Computed values

crystal; space group; system; method; mean tensile surface stress (τ_11 + τ_22)/2 [N/m]
BiScS2 (10-11); R-3m, rhombohedral; terminated by half a layer of Bi over S; DFT (r2SCAN); 0.6
B33 ZrPd (021); -; terminated by Pd over Zr; DFT (r2SCAN); 2.1
CrF5 (110); Pbcm, orthorhombic; terminated by F over 2 F; r2SCAN+U+rVV10; 0.0
tetragonal BaNi2As2 (101); -; terminated by half a layer of Ba over Ni; DFT (r2SCAN); 0.9
Cs2HgO2 (001); I4/mmm, tetragonal; terminated by Cs over O; r2SCAN+rVV10; 0.8
M'-YTaO4 (010); P2/c, monoclinic; terminated by 2 O over Y; DFT (r2SCAN); 1.4
ErPdSn (001); Pnma, orthorhombic; terminated by Er over PdSn; DFT (r2SCAN); 1.3
trigonal Li2ZrF6 (0001); -; terminated by half a layer of Li over 3 F; DFT (r2SCAN); -1.3
Ba3Ag4Bi4 (100); Immm, orthorhombic; terminated by Ba3Ag4Bi4 over Ba3Ag4Bi4; r2SCAN+rVV10; 0.7
TmAgSi (10-10); P-62m, hexagonal; terminated by half a layer of TmAgSi over Ag; DFT (r2SCAN); 0.4
Hf2Ta2C3 (001); C2/m, monoclinic; terminated by Ta over C; DFT (r2SCAN); 1.7
MnP-type WP (101); -; terminated by P over P and W; DFT (r2SCAN); 2.0
HfMn6Sn6 (10-11); P6/mmm, hexagonal; terminated by 2 Sn over 3 Mn; DFT (r2SCAN); 1.2
Zr3Ge (001); P42/n, tetragonal; terminated by Zr (out of ZrGe) over Ge (out of ZrGe), Zr, Zr, Zr, Zr, ZrGe, ZrGe and Zr; DFT (r2SCAN); 1.0
FeNb4S8 (0001); P63/mmc, hexagonal; terminated by half a layer of Fe over 4 S; DFT (r2SCAN); -0.1
Pd5AgP (101); P4/mmm, tetragonal; terminated by half a layer of Pd over Pd and Pd; DFT (r2SCAN); 1.6
Ba2AlS4 (100); P-1, triclinic; terminated by S over AlS; r2SCAN+rVV10; 0.3
NdNiGe3 (010); Cmmm, orthorhombic; terminated by 2 Ge over Ni; DFT (r2SCAN); 1.3
Ca2PdCu; P21/m; (001) surface, ending in Ca over Pd; DFT (r2SCAN); 0.9
Ca3NiAg (10-1); P21/m, monoclinic; terminated by CaAg over Ca; DFT (r2SCAN); -0.1
Ag4SiO4 (100); P42/n, tetragonal; terminated by Ag (out of AgO) over O (out of AgO), Ag, O, Si, O, Ag, AgO, AgO and Ag; DFT (r2SCAN); -0.1
AuCu3-type YPt3 (111); -; terminated by YPt3 over YPt3; DFT (r2SCAN); 2.7
Ba3Al2Sn2; Immm; (011) surface, ending in half a plane of Ba over Ba and Sn; DFT (r2SCAN); 0.5
Sr2Sb2O2S3 (010); C2/m, monoclinic; terminated by Sr2Sb2O2S3 over Sr2Sb2O2S3; DFT (r2SCAN); 0.2
NH4AsO2 (10-2); P21/c, monoclinic; terminated by H over N; r2SCAN+rVV10; 0.5
WMo (100); Fd-3m, cubic; terminated by half a layer of WMo over WMo; DFT (r2SCAN); 3.3
Hf3CN2 (010); Immm, orthorhombic; terminated by Hf3CN2 over Hf3CN2; DFT (r2SCAN); 3.8
AgPdAuF6 (100); P42nm, tetragonal; terminated by F over 2 F; DFT (r2SCAN); 0.9
AuSnIrS3; Cmcm; (001) surface, ending in half a plane of AuSnS over S; DFT (r2SCAN); 0.2
Mn2Sn3O8; C2/m; (110) surface, ending in O over O and Mn; r2SCAN+U; 1.0
Co2TiSi; Fm-3m; (110) surface, ending in Co2TiSi over Co2TiSi; DFT (r2SCAN); 4.2
SrNi2Al9 (11-20); P6/mmm, hexagonal; terminated by half a layer of Al over 2 Al and SrNi2Al3; DFT (r2SCAN); 1.6